DFT results

Formula & Space group & Theory & ΔE$_{f}$ [eV atom⁻¹] & observed \\
\hline
V$_{2}$FeSe$_{4}$ & I4$_{1}$md & r2SCAN+rVV10 & -0.77 & - \\
wurtzite copper(I) bromide & - & r2SCAN+rVV10 & -0.30 & CuBr (zincblende, F-43m): formation enthalpy -105 kJ/mol (298 K) \\
Pd$_{3}$Tl$_{2}$S$_{4}$ & Fddd & DFT-r2SCAN & -0.46 & - \\
Fe$_{9}$Sr$_{3}$O$_{16}$ & Cm & DFT-r2SCAN & -1.87 & - \\
MnLaSrO$_{4}$ & I4mm & r2SCAN+U & -3.03 & - \\
UAg$_{2}$Cl$_{6}$ & P321 & r2SCAN+rVV10 & -1.47 & - \\
CdPdGd & P-62m & DFT-r2SCAN & -0.69 & - \\
GaScLa$_{2}$O$_{6}$ & R-3 & DFT-r2SCAN & -3.39 & - \\
Mn$_{3}$Li$_{2}$Rb$_{3}$O$_{8}$ & C2/m & r2SCAN+U & -1.78 & - \\
RbF$_{3}$ & P2$_{1}$3 & DFT-r2SCAN & -1.55 & - \\
orthorhombic CoLa$_{2}$O$_{4}$ & Cmce & r2SCAN+U & -3.03 & - \\
hexagonal Br3 Cs1 Mo1 & P$\bar{6}$m2 & r2SCAN+rVV10 & -1.08 & - \\
Co$_{3}$Mn & P6$_{3}$/mmc & DFT-r2SCAN & 0.08 & - \\
Y2C2Te & C2/m & DFT-r2SCAN & -0.93 & - \\
NbCuO$_{3}$ & C2/m & DFT-r2SCAN & -2.13 & - \\
Nb2Pb15S3 & P-6m2 & r2SCAN+rVV10 & -0.32 & - \\
ZnLu$_{2}$SrO$_{5}$ & I4/mcm & DFT-r2SCAN & -3.11 & - \\
Au$_{2}$Mn & Pnma & DFT-r2SCAN & -0.25 & - \\
Ce$_{3}$LaO$_{4}$Cl$_{4}$ & P4mm & r2SCAN+D3 & -3.47 & - \\
CuBS$_{2}$ & P2$_{1}$/c & DFT-r2SCAN & -0.33 & - \\
YbPt3 & Pm-3m & DFT-r2SCAN & -0.87 & - \\
RuMnP & Pnma & DFT-r2SCAN & -0.68 & - \\
Co$_{2}$NiCl$_{6}$ & P-3m1 & r2SCAN+U & -1.06 & - \\
VRbCl$_{3}$ & P6$_{3}$/mmc & PBE+U & -1.85 & - \\